First-principles data

Task: estimate the RPBE//rev-vdW-DF2 result for the step in which adsorbed CH2CCHCCH and adsorbed O react to give adsorbed CHCCHCCH and adsorbed OH on Mo(321) (remark: not checked against measurements).
Answer: ΔE_r (each adsorbed species calculated separately) 0.33 eV

Task: estimate the rev-vdW-DF2 result for the reaction RhCp(CO)2* → Rh(CO)2* + (Cp)* on Rh(111) (remark: this method puts whole depositions too far uphill).
Answer: ΔE_r (each adsorbed species calculated separately) -0.84 eV

Q: What does r2SCAN+rVV10 give for the reaction Ru(EtCp)2 → C14H17Ru* + H* (by C-H scission; Ru(EtCp)2 = bis(ethylcyclopentadienyl)ruthenium) at a full inhibitor layer of ethanethiol (bound by EtSH → C2H5S* + ½ H2; 6.3 per nm²) on clean Ru(0001) (1.57 nm² periodic slab model) (remark: not checked against measurements)?
A: The ΔE_rxn (separated reactants → adsorbed products) is 1.76 eV.

Task: estimate the rev-vdW-DF2//r2SCAN+rVV10 result for the reaction O-H* + SiMe2(NMe2)2 → O-SiMe2(NMe2)* + HNMe2 (first ligand exchange) on α-cristobalite SiO2(101) surface with a single-silanol density of 4.9 nm⁻² (1.63 nm² simulation cell) (remark: not checked against measurements; the by-product is still bonded).
Answer: energy of reaction from isolated reactants to adsorbed products, before any product desorbs -0.37 eV

Task: estimate the r2SCAN+rVV10//rev-vdW-DF2 result for the reaction Ir(C2H4)2(Cp)* + O* → Ir(C2H4)2* + cyclo[CH(O)CHCHCHCH]* on Ir(111) (remark: this method puts whole depositions too far uphill).
Answer: ΔE_r (each adsorbed species calculated separately) -2.56 eV

Q: What does optB88-vdW//r2SCAN+rVV10 give for the reaction MoO2Cl2 → MoO2Cl* + Cl* at a full inhibitor layer of butyltrihydroxysilane (bound by Si(nBu)(OH)3 → SiC4H11O3* + ½ H2; 5.6 per nm²), less one molecule per cell, on pristine (100) surface of TiN (1.78 nm² periodic slab model) (remark: not checked against measurements)?
A: The ΔE_rxn (separated reactants → adsorbed products) is -0.49 eV.

Task: estimate the optB88-vdW//rev-vdW-DF2 result for the step in which adsorbed AlH3 and adsorbed NiCl2 react to give adsorbed AlH3Cl and adsorbed NiCl on Al/Ni-terminated NiAl(110) (remark: this method puts whole depositions too far uphill).
Answer: ΔE_r (each adsorbed species calculated separately) -0.40 eV

Task: estimate the ωB97M-V//r2SCAN+rVV10 result for the reaction BCl3(g) → BCl2* + Cl* (dissociative adsorption) at two neighbouring rebonded atoms at a step's foot (bare Si and bare Si) on 2×1-reconstructed Si(001) with rebonded SB steps, otherwise H-terminated (4.73 nm² simulation cell) (remark: not checked against measurements).
Answer: E(product) − E(separated reactants) -3.01 eV

Q: What does r2SCAN+rVV10 give for the reaction Mo(CO)6 → Mo(CO)5* + CO* at a full inhibitor layer of (dimethylamino)trimethylsilane (bound by SiMe3(NMe2) → SiC5H14N* + ½ H2; 2.0 per nm²), less one molecule per cell, on clean W(110) (1.48 nm² periodic slab model) (remark: not checked against measurements; other bonds change too)?
A: The ΔE_rxn (separated reactants → adsorbed products) is -6.32 eV.

Q: What does rev-vdW-DF2//r2SCAN+rVV10 give for the reaction C3H7Cl2Si* + H* → C3H8 + Cl2Si* at a full inhibitor layer of trichloro(propyl)silane (bound by Si(nPr)Cl3 + H* → SiC3H7Cl2* + HCl; 2.5 per nm²) on a-HfO2 with an OH site density of 6.7 sites/nm² (1.19 nm² periodic slab model) (remark: r2SCAN+rVV10 missed its lab check on layers' densities and losses; one patch of a glass that a learned potential made)?
A: The ΔE_rxn (adsorbed products) is 0.15 eV, the reaction energy to the separated products is 0.54 eV and the by-product desorption energy is 0.38 eV.

Q: What does r2SCAN+rVV10//rev-vdW-DF2 give for the reaction SiHN(CH3)2* → N(CH3)2* + SiH* on Si/Ti-terminated C54-TiSi2(131) (axes a < b < c) (remark: not checked against measurements)?
A: The ΔE_r (each adsorbed species calculated separately) is 0.25 eV.

Task: estimate the r2SCAN+rVV10//rev-vdW-DF2 result for bond scission in CH2NH* yielding CH2N* + H* on hexagonal MoSi2(10-11) terminated by Si atoms (remark: not checked against measurements).
Answer: ΔE_r (each adsorbed species calculated separately) 0.12 eV

Q: What does optB88-vdW//rev-vdW-DF2 give for dissociation of adsorbed SiF2N(CH3)2 into SiFN(CH3)2* and F* on Si-terminated NbSi2(10-12) (remark: not checked against measurements)?
A: The ΔE_r (each adsorbed species calculated separately) is 0.55 eV.